formula & case & method & remark & quadrupole coupling eQVzz/h of ²⁷Al [MHz] & net spin on the atom (in its Voronoi cell) [electrons] \\
\hline
wurtzite AlN & oxygen-scandium pair (O$_\text{N}$–Sc$_\text{Al}$), charge 0, spin 1/2, about C1 symmetry, nucleus: Al with 4 N at 1.87 to 1.91 Å, 3.0 Å from the atom with the most spin & PBEsol on HSE06 geometries & - & -2.16 & 0.056 \\
α-Al$_{2}$O$_{3}$ & interstitial iridium (Ir$_\text{i}$), charge -2, spin 1/2, about C1 symmetry, nucleus: Al with 4 O at 1.76 to 1.90 Å and 1 Ir at 2.25 Å, 2.25 Å from the atom with the most spin & r²SCAN on HSE06 geometries & a lower, rearranged state exists & 7.86 & 0.002 \\